LAK run on cubic V3Ru (Fm-3m) finished: computed band gap Eg = 0.00 eV